DFT results

According to hybrid DFT (HSE06), trigonal Hf4V2CN (P-3m1) has a heat of formation of -0.62 eV per atom. According to PBEsol+SOC, anti-ThCr2Si2-type Gd2BiO2 has a D(E) averaged from about 0.2 eV below to about 0.2 eV above E_F of 0.153 states/eV per atom, a largest local magnetic moment (spin contribution) of 6.724 Bohr magnetons and a largest magnitude of the atomic orbital moment μ_L of 0.032 Bohr magnetons. According to hybrid DFT (HSE06), monoclinic Ca2AlF8 (C2/m) (+1.5% shear strain between [100] and [010]) has a theoretical bandgap energy of 0.00 eV. At the v2-sregTM level, Mo2Rh (Fd-3m) shows a D(E) averaged from about 0.2 eV below to about 0.2 eV above E_F of 0.638 states/eV per atom. According to DFT (r2SCAN), CrB-type niobium monoboride (+1.5% shear strain between [001] and [010]) (remark: without LO-TO splitting) has a highest phonon wavenumber at q = 0 (without LO–TO splitting) of 611 cm-1. According to hybrid DFT (HSE06), monoclinic NaSr2LaSe4 (P2/m) (-1.5% biaxial strain in the (001) plane, other dimensions held) has a theoretical minimum direct band gap of 2.209 eV. According to PET-OMat-S (machine-learned potential), Na2MoOF5 (I4mm) has a volume of 19.5 Å3/atom. According to DFT (PBEsol), orthorhombic chromium tetraboride (CrB4) (Pnnm) has a D(E) averaged from about 0.4 eV below to about 0.4 eV above E_F of 0.117 states/eV per atom, an arithmetic mean of the Voigt and Reuss shear moduli of 273.6 GPa, an isotropic Young's modulus in the Voigt–Reuss–Hill (VRH) scheme of 622.0 GPa, a highest zone-center phonon frequency of the computed cell of 954.8 cm-1, a Poisson's ratio from the Hill-averaged bulk and shear moduli of 0.137 and a longitudinal wave velocity of the polycrystalline aggregate of 12.18 km/s. At the rMS-RPBEl level, cubic ZrAgCuSn (F-43m) shows a theoretical bandgap energy of 0.00 eV. At the hybrid DFT (HSE06) level, alpha-elemental boron (R-3m) shows a theoretical minimum direct band gap of 2.495 eV. When B (amorphous) is measured, the smallest direct gap is 2.08 eV (298 K, onset of direct absorption, tentative assignment, 0.37 um film, optical absorption). According to PET-OMat-S (machine-learned potential), VPd3 (Pm-3m) (+0.75% uniaxial strain along [111]) (remark: not the ground state; without LO-TO splitting) has a highest phonon wavenumber at q = 0 (without LO–TO splitting) of 209 cm-1. According to hybrid DFT (HSE06), tetragonal LaCo2SiGe (I4mm) has a volume of 16.2 Å3/atom.